single Pd adatom on clean InP(110), including any reaction with the surface by rev-vdW-DF2 (remark: the same calculation in r2SCAN+rVV10 missed its lab check; an atom lies within the surface; it reacts with the surface, and a lower structure may well be missing) -> single-atom adsorption strength relative to the gas-phase atom (higher = more strongly bound) 3.49 eV
single Pt adatom supported on a MoSe2 monolayer sheet, unreacted with the surface by r2SCAN+rVV10 (remark: this method missed its lab check) -> single-atom adsorption strength relative to the gas-phase atom (higher = more strongly bound) 2.97 eV